DFT results

MnFe3Al2 (Cmmm) by r2SCAN -> bulk modulus 129 GPa
Nd6InSi2 (Immm) by r2SCAN (remark: 4f moments left out; the magnetic order is undecided) -> largest atomic moment 0.06 μB, magnetisation 0.02 T, size of the spin polarisation at Fermi level 0.00 %
nickel(II) stannate (R-3) by HSE06 (remark: without LO-TO splitting) -> highest zone-center phonon 649 cm-1
KAu2Zn2 (I4/mmm), (103) slab by r2SCAN+rVV10 -> surface energy 0.7 J/m2